First-principles data

Formula	Symmetry	System	Functional	Remark	Surface energy [J/m²]
WMoN2	Imm2	(100) surface, 7.2 Å film	rev-vdW-DF2	doubtful: it includes the strain energy of another functional's geometry	2.35